First-principles data

subsurface interstitial N under the Cu(111) surface, the most weakly bound atom of an adsorbed layer of 5.9 N atoms/nm² (3 per cell), with the others left on the surface, most stable site up to 2.15 Å deep by BEEF-vdW on rescaled rev-vdW-DF2 geometries (remark: the same calculation in rev-vdW-DF2 missed its lab check on pure metals; this atom moved to a lower site on the surface, so it may no longer be the most weakly bound; metastable, as a structure with a displaced host atom lies lower; reference state: metastable, as a structure with two adatoms bonded lies lower) -> relative energy (on-surface nitrogen taken as zero) 0.43 eV
subsurface nitrogen occupying an interstitial position in Al-terminated Al3Ti(110), most favorable subsurface site in the top 2.15 Å for the most weakly adsorbed atom at a coverage of 10.0 N atoms per nm² (7 per supercell), the rest left on the surface by BEEF-vdW on rescaled rev-vdW-DF2 geometries (remark: the same calculation in rev-vdW-DF2 missed its lab check on pure metals; the layer reconstructs the surface, and other reconstructions may be lower; a whole plane shifted sideways, so it may depend on the slab's size; metastable, as a structure with a displaced host atom lies lower; reference state: metastable, as a structure with a displaced host atom lies over 1 eV lower) -> relative energy (on-surface nitrogen taken as zero) -0.83 eV
subsurface N interstitial in CoSi(100) (Co/Si termination), weakest-bound of 8 N_ads per cell (10.3 nm⁻²) taken to its lowest-energy site with depth between 2.15 and 4.3 Å, the rest remaining N_ads by BEEF-vdW on rescaled rev-vdW-DF2 geometries (remark: the same calculation in rev-vdW-DF2 missed its lab check on pure metals; a whole plane shifted sideways, so it may depend on the slab's size; metastable, as a structure with a displaced host atom lies over 1 eV lower; reference state: metastable, as a structure with another adatom moved lies over 1 eV lower) -> relative energy (on-surface nitrogen taken as zero) 1.78 eV
subsurface interstitial N under the Al/Ir-terminated IrAl(110) surface, the most weakly bound atom of an adsorbed layer of 5.9 N atoms/nm² (3 per cell), with the others left on the surface, most stable site 2.15 to 4.3 Å deep by r2SCAN+rVV10 on rescaled rev-vdW-DF2 geometries (remark: the same calculation in rev-vdW-DF2 missed its lab check on pure metals; the layer reconstructs the surface, and other reconstructions may be lower; a whole plane shifted sideways, so it may depend on the slab's size; reference state: metastable, as a structure with two adatoms bonded lies lower) -> relative energy (on-surface nitrogen taken as zero) 2.84 eV